TiSi4C5 in R3m, No. 160, P dopant on a Si site (site 2 of 4), 1 in 16
functional: PBEsol
energy of substitution: 0.86 eV

Ti3V2Si3 in P6_3/mcm, No. 193, W dopant on a vanadium site, 1 in 8
functional: PBE
remark: doubtful: it includes the strain energy of another functional's geometry
energy of substitution: 0.59 eV

PbSi5C6 in Cm, No. 8, Ga dopant on a Si site (site 3 of 5), 1 in 10
functional: RPBE
remark: doubtful: it includes the strain energy of another functional's geometry
energy of substitution: 1.74 eV

LiAgF2 in I-42d, Pb substituting for Li, 1 in 8
functional: PBE
energy of substitution: 2.77 eV

NaCrSe2 in R-3m, No. 166, Ca dopant on a Na site, 1 in 7
functional: r2SCAN
energy of substitution: -1.02 eV

BiSi2NbO8 in I-4m2, No. 119, P dopant on an O site (2-fold site), 1 in 24
functional: LAK
remark: doubtful: it includes the strain energy of another functional's geometry
energy of substitution: 6.83 eV

ZnTe, Se dopant on a Te site, 1 in 16
functional: r2SCAN
remark: doubtful: it includes the strain energy of another functional's geometry
energy of substitution: -0.42 eV

MgHgSeTe in R3m, I substituting for Te (next to 3 Hg and 1 Mg), 1 in 8
functional: PBEsol
energy of substitution: -0.07 eV

Heusler LiAg2Sn in Fm-3m, No. 225, Pt dopant on an Ag site, 1 in 16
functional: PET-OMAD-S (machine-learned potential)
energy of substitution: -0.65 eV

ordered In0.25Ga0.75Se0.25S0.75 in P3m1, No. 156, P dopant on a Se site, 1 in 4
functional: LDA
remark: doubtful: it includes the strain energy of another functional's geometry
energy of substitution: 1.50 eV

Hf2ZrS6 in P-3m1, Cl substituting for S (site 1 of 3), 1 in 24
functional: PBE
remark: doubtful: it includes the strain energy of another functional's geometry
energy of substitution: -0.32 eV

Ga4AsN3 in P-43m, No. 215, Al dopant on a Ga site, 1 in 16
functional: PBE
remark: doubtful: it includes the strain energy of another functional's geometry
energy of substitution: -1.36 eV

K2TaSbO6 in Fm-3m, F substituting for O, 1 in 24
functional: LDA
remark: doubtful: it includes the strain energy of another functional's geometry
energy of substitution: 0.06 eV

TiPtSe4 in P-3m1, Sb substituting for Pt, 1 in 6
functional: LDA
remark: doubtful: it includes the strain energy of another functional's geometry
energy of substitution: 0.57 eV

Mo2S2SeTe in P3m1, Sb substituting for Se, 1 in 4
functional: MACE-MPA-0+D3(BJ) (machine-learned potential)
energy of substitution: 1.60 eV

ZnSe in Imm2, No. 44, Cl dopant on a Se site, under -0.75% of biaxial strain in the (110) plane, 1 in 16
functional: PBEsol
energy of substitution: 1.27 eV

ordered Ga0.5Al0.5P0.5As0.5 in Pmm2, No. 25, Zn dopant on an Al site, 1 in 8
functional: LDA
energy of substitution: 1.23 eV

WMoS4 in P-6m2, In substituting for W, 1 in 4
functional: PBEsol
remark: doubtful: it includes the strain energy of another functional's geometry
energy of substitution: 5.60 eV

2H-MoS2 in P63/mmc, Nb substituting for Mo, under +1.5% of biaxial strain in the (0001) plane, 1 in 8
functional: vdW-DF2
remark: doubtful: it relaxed to a cell whose proportions differ from the given one's by over 8%
energy of substitution: -0.31 eV

Cd3S2Se in P3m1, No. 156, As dopant on a S site (site 2 of 2), 1 in 8
functional: r²SCAN+D3(BJ)-ATM
energy of substitution: 2.55 eV

Mg2CdZn3O6 in P3m1, No. 156, In dopant on a Cd site, 1 in 4
functional: PBE
remark: doubtful
energy of substitution: 0.21 eV

MgZn2Te3 in P3m1, No. 156, Se dopant on a Te site (next to 4 Zn), 1 in 12
functional: r2SCAN
remark: doubtful: it includes the strain energy of another functional's geometry
energy of substitution: -0.32 eV

ordered Ge0.5Si0.5O2 in P-42_1m, No. 113, Sb dopant on a Si site, 1 in 4
functional: PBEsol
remark: doubtful: it includes the strain energy of another functional's geometry
energy of substitution: 6.62 eV

hexagonal close-packed Zn, substitutional Ni dopant, 1 in 36
functional: PBEsol
remark: doubtful
energy of substitution: -0.59 eV

ordered Hf0.5ZrTi0.5N in Amm2, No. 38, B dopant on a N site (next to 2 Hf, 2 Ti and 2 Zr), 1 in 8
functional: MACE-MPA-0 (machine-learned potential)
energy of substitution: 2.59 eV

rock-salt ZrN in Fm-3m, C substituting for N, 1 in 16
functional: PBE
energy of substitution: 1.26 eV

NiAl in R-3m, Au substituting for Ni, under +1.6% of biaxial strain in the (0001) plane ({111} on the underlying cubic axes), 1 in 16
functional: r2SCAN
energy of substitution: 0.22 eV

In3AsSb2 in P3m1, No. 156, Mg dopant on an In site (next to 1 As and 3 Sb), 1 in 12
functional: SCAN
remark: doubtful: it includes the strain energy of another functional's geometry
energy of substitution: 0.03 eV

AgCu7O4 in P2/m, No. 10, Cl dopant on an O site (4-fold site), 1 in 8
functional: PBEsol
energy of substitution: 1.90 eV

ordered Cd0.75Zn0.25Se0.25Te0.75 in R3m, No. 160, Ga dopant on a Cd site (site 3 of 3), 1 in 12
functional: PET-OMat-S (machine-learned potential)
energy of substitution: 0.51 eV

ordered Mg0.5Zn0.5O in P3m1, No. 156, Al dopant on a Zn site (site 2 of 2), 1 in 8
functional: PET-OMat-S (machine-learned potential)
energy of substitution: -2.45 eV

LaFe4P12 in Im-3, No. 204, Se dopant on a P site, 1 in 24
functional: PBE
energy of substitution: 0.15 eV